First-principles data

crystal & symmetry & theory & volume [Å³ per atom] \\
\hline
monoclinic YBi2S4Cl & C2/m, monoclinic & GGA-PBEsol & 23.5 \\
monoclinic ordered GaP0.4As0.4Sb0.2 & C2, monoclinic & PBEsol+D3(BJ) & 22.4 \\